{"formula": "hydroxylated m-HfO2(-111) with terminal and bridging OH coverages of 2.3 and 2.3 nm⁻²", "case": "surface O atom (bonded to Hf, and to Hf of the adsorbate; accepting an H bond from O; 0.1 Å above the adsorbate-free surface's top heavy atom) beside the adsorbed product of the step O-H* + Hf(MeCp)2Me(OMe) → O-Hf(MeCp)2Me* + MeOH, surface concentration Γ = 0.76 nm⁻²", "xc": "r2SCAN ΔSCF on r2SCAN+rVV10 geometries", "remark": "its lab check passed, but had no case like this; the product may have lower forms", "O 1s core-electron binding energy (CEBE) from the adsorbate-free substrate's vacuum level on a scale anchored to one measured line [eV]": 534.55, "O 1s relative binding energy (substrate line set to zero) [eV]": -0.65, "initial-state part of BE(O 1s) − BE(substrate O 1s) [eV]": -0.59, "O 1s core-level shift from the substrate line (final-state part only) [eV]": -0.06}
{"formula": "amorphous SiO2 with 4.1 F per nm²", "case": "surface O atom (bonded to Si, and to Al of the adsorbate; 0.4 Å below the adsorbate-free surface's top heavy atom) beside reacted AlMe3 (split into C2H6Al (on F and O) and CH3 (on Si)), coverage 0.69 per nm²", "xc": "r2SCAN ΔSCF on r2SCAN+rVV10 geometries", "remark": "its lab check passed, but had no case like this; one small patch, and a learned potential made the glass; the surface is metastable, as it has a lower form; other products may be lower", "O 1s core-electron binding energy (CEBE) from the adsorbate-free substrate's vacuum level on a scale anchored to one measured line [eV]": 537.64, "O 1s relative binding energy (substrate line set to zero) [eV]": -1.16, "initial-state part of BE(O 1s) − BE(substrate O 1s) [eV]": -1.21, "O 1s core-level shift from the substrate line (final-state part only) [eV]": 0.05}
{"formula": "am-Al2O3 with a surface OH concentration of 7.2 per nm²", "case": "surface O atom (bonded to H and 2 Al, and to In of the adsorbate; donating an H bond to O; 1.3 Å below the adsorbate-free surface's top heavy atom) beside intact adsorbed InCl3, surface concentration Γ = 0.90 nm⁻²", "xc": "HSE06 ΔSCF on r2SCAN+rVV10 geometries", "remark": "its lab check passed, but had no case like this; one small patch, and a learned potential made the glass; the surface is metastable, as it has a lower form; a bond of the surface opens", "O 1s core-electron binding energy (CEBE) from the adsorbate-free substrate's vacuum level on a scale anchored to one measured line [eV]": 537.34, "O 1s relative binding energy (substrate line set to zero) [eV]": 1.35}
{"formula": "clean m-ZrO2(-111)", "case": "surface O atom (bonded to H and 2 Zr; 0.1 Å above the adsorbate-free surface's top heavy atom) beside reacted H2O2 (split into HO2 (on Zr) and H (on O)), surface concentration Γ = 0.75 nm⁻²", "xc": "PBEsol ΔSCF on r2SCAN+rVV10 geometries", "remark": "its lab check passed, but had no case like this; other products may be lower", "O 1s core-electron binding energy (CEBE) from the adsorbate-free substrate's vacuum level on a scale anchored to one measured line [eV]": 536.86, "O 1s relative binding energy (substrate line set to zero) [eV]": 1.52}